Calculated properties

Calculations on the etch step (*O)3Si(OCH3) + H2O(g) → (*O)2Si(OCH3)(OH) + *OH (H2O breaking the Si-O back bond) on α-cristobalite SiO2(101) with 4.9 OCH3 per nm² (1.63 nm² cell) with rev-vdW-DF2//r²SCAN+rVV10 (remark: r2SCAN+rVV10 missed its lab check on barriers) yield an activation barrier (from the adsorbed state) of 1.59 eV, a transition-state energy (relative to the separated reactants) of 1.20 eV and a reverse barrier of 0.96 eV.